Computed values

Compound & Space group & Theory & Result \\
\hline
Ni3Ti-type TiPd$_3$ & - & r2SCAN meta-GGA & Ti 3d orbital occupancy per atom 2.6; centroid of the occupied Ti 3d PDOS (E$_F$ = 0) -2.88 eV; Pd 4d orbital occupancy per atom 9.3; centroid of the occupied Pd 4d PDOS (E$_F$ = 0) -3.60 eV \\
Cs2PbCl6 & Fm-3m & GW (G0W0 from r2SCAN) & theoretical energy band gap 3.58 eV \\
C$_{18}$H$_{16}$N$_2$S$_2$ & P2$_1$/c & r2SCAN+rVV10 & mean atomic volume 9.6 Å³/atom \\
Eu$_2$YTaO$_7$ (europium yttrium tantalum oxide) & Cmcm & r2SCAN meta-GGA & d$_{NN}$(Ta–O) 1.98 Å; d$_{NN}$(Eu–O) 2.23 Å; d$_{NN}$(Y–O) 2.31 Å \\